First-principles data

We ran r²SCAN on HfZr3Se8 (space group C2/m) (+1.2% uniaxial strain along [100]) and found that its energy relative to the unstrained cell is 0.660 meV/atom and its uniaxial stress, positive in tension is 0.697 GPa. We ran MACE-MPA-0 (machine-learned potential) on CrTi5ZrN7 (space group No. 107) (+2.4% shear deformation between [001] and [100]) and found that its energy relative to the unstrained cell is 1.665 meV/atom and its shear stress is 2.241 GPa. When AgAuTe (space group No. 63) is calculated with PET-OMat-S (machine-learned potential) (remark: doubtful: it relaxed to a cell whose proportions differ from the given one's by over 8%), the lowest optical phonon at the zone centre (negative if imaginary) is 15.67 cm⁻¹. When Pb2SnRuO6 (space group No. 123) is calculated with BLYP, the density of states within about 0.2 eV of the Fermi level is 0.430 states/eV per atom. When ordered Ge0.4Si0.6 (space group No. 12) (+2.4% equibiaxial strain in (001)) is calculated with HSE, the calculated smallest direct gap is 1.210 eV. We ran r2SCAN+D3(BJ) on AuSbPI (space group No. 26) (4 GPa) and found that its calculated band gap is 0.00 eV. When GeTaCSn (space group P3m1) is calculated with GGA-PBEsol, the volume is 17.9 Å³/atom. We ran GGA-PBEsol on vacancy-ordered double perovskite cesium hexachloroplatinate (space group No. 225) (+1% strain applied along the [111] axis) and found that its hole mass (harmonic mean over directions) is 3.308 m_e, its energy relative to the unstrained cell is 0.090 meV/atom and its uniaxial stress, positive in tension is 0.186 GPa.